DFT-r2SCAN gives Sr4Pd3Ga (space group Pmm2, No. 25) an unscreened intraband plasma energy of 2.99 eV, a smallest principal Drude plasma energy ħω_p of 1.91 eV, a lowest plasmon energy ħω_pl of 6.77 eV, a LSPR quality factor −ε′/ε″ (λ = 633 nm) of 0.28, an α_s (opaque sample) of 46 % and a luminous transmittance of a 10 nm thick film of 40 %. DFT-r2SCAN gives InSn5 (space group Cmmm, No. 65) an unscreened intraband plasma energy of 9.63 eV, a smallest principal Drude plasma energy ħω_p of 9.52 eV, a lowest plasmon energy ħω_pl of 12.93 eV, a LSPR quality factor −ε′/ε″ (λ = 633 nm) of 1.3, an α_s (opaque sample) of 12 % and a luminous transmittance of a 10 nm thick film of 10 %. DFT-r2SCAN predicts that Sc6Ir2In (space group Immm, No. 71) has an unscreened intraband plasma energy of 1.62 eV, a smallest principal Drude plasma energy ħω_p of 1.20 eV, a lowest plasmon energy ħω_pl of 12.35 eV, a LSPR quality factor −ε′/ε″ (λ = 633 nm) of 0.12, an α_s (opaque sample) of 45 % and a luminous transmittance of a 10 nm thick film of 28 %. DFT-r2SCAN gives ZnIn2Ga2 (space group P4/mbm, No. 127) an unscreened intraband plasma energy of 8.20 eV, a smallest principal Drude plasma energy ħω_p of 7.92 eV, a lowest plasmon energy ħω_pl of 12.08 eV, a LSPR quality factor −ε′/ε″ (λ = 633 nm) of 2.0, an α_s (opaque sample) of 12 % and a luminous transmittance of a 10 nm thick film of 12 %.